Calculated properties

| Formula | Symmetry | Method | Result |
|---|---|---|---|
| BaCaNiF7 | P21/c | r²SCAN+U | zz component of the Ba electric-field-gradient tensor in its principal axis system 8.64 ×10²¹ V/m²; barium electric field gradient (EFG) asymmetry parameter 0.48; magnitude of C_Q(Ba) 49.3 MHz; highest NQR transition frequency for Ba 25.6 MHz; zz component of the Ca electric-field-gradient tensor in its principal axis system 2.97 ×10²¹ V/m²; calcium electric field gradient (EFG) asymmetry parameter 0.25 |
| CuBaGe2 | #63 | r²SCAN | first-neighbor distance r(Cu–Ge) 2.48 Å; first-neighbor distance r(Ba–Ge) 3.36 Å |
| AlMn5V4 | #123 | r²SCAN | first-neighbor distance r(V–Mn) 2.54 Å; first-neighbor distance r(Mn–Al) 2.64 Å |
| ZnHfGe2 | #129 | r²SCAN | reflectivity for light of wavelength 450 nm 51 %; reflectivity for light of wavelength 550 nm 53 %; reflectivity for light of wavelength 633 nm 57 %; reflectivity for light of wavelength 650 nm 57 % |
| Co3Na5F14 | #14 | r²SCAN+U | mean atomic volume 12.3 Å³ per atom |
| WTi | #65 | r²SCAN | D(E_F) with spin-orbit interaction 1.15 per eV per atom; cohesive energy per atom with spin-orbit coupling (SOC) 6.09 eV per atom |
| ZrCrMn | Pm | r²SCAN | mean net atomic charge of Zr from Bader analysis 1.17 e; mean net atomic charge of Cr from Bader analysis -0.48 e; mean net atomic charge of Mn from Bader analysis -0.69 e |
| Ba2InAl7 | P-4m2 | r²SCAN | ΔH_f -0.30 eV per atom |
| AgCu4Ca2Ge3 | #115 | r²SCAN | Im ε_inter at ħω = 0.5 eV 75; Im ε_inter at ħω = 0.75 eV 43; Im ε_inter at ħω = 1 eV 25; Im ε_inter at ħω = 1.25 eV 21; Im ε_inter at ħω = 1.5 eV 19; Im ε_inter at ħω = 2 eV 10 |
| Ga5Sr2Ge3 | #115 | r²SCAN | stiffness matrix element C11 77.2 GPa; stiffness matrix element C12 63.6 GPa; stiffness matrix element C13 31.4 GPa; stiffness matrix element C33 102 GPa; stiffness matrix element C44 35.6 GPa; stiffness matrix element C66 19.4 GPa |
| BeSO4 | I-4 | r²SCAN | stiffness matrix element C16 -3.5 GPa |
| NpIn2ScO8 | #65 | r²SCAN | n-type DOS effective mass 27 mₑ; 300 K effective density of conduction-band states N_C 3.6e+21 per cm³; energy offset of the second conduction band from the first 0.46 eV; hole mass 1.1 mₑ; hole DOS mass m_dh 4.2 mₑ; effective valence band density of states (300 K) 2.2e+20 per cm³ |